Calculated properties

According to HSE06, a chlorine–fluorine defect pair (Cl_O–Fᵢ) in baddeleyite (zirconium oxide) (charge -1, spin 1/2, on the O site with 3 Zr at a mean 2.09 Å, about C1 symmetry, nucleus: Zr with 7 O at 2.05 to 2.28 Å, 5.63 Å from the atom with the most spin) (remark: hardly checked against measurements for such a metal; much of the isotropic part may be the PAW potential's error; the isotropic part is numerically unsure by about 3 MHz; the orbital term is left out, and may be large; the isotropic part lacks core polarization) has a smallest-magnitude principal value of the ⁹¹Zr hyperfine tensor of -3.80 MHz, a zirconium-91 principal hyperfine coupling (intermediate in magnitude) of -4.32 MHz and a largest-magnitude principal value of the ⁹¹Zr hyperfine tensor of -4.55 MHz.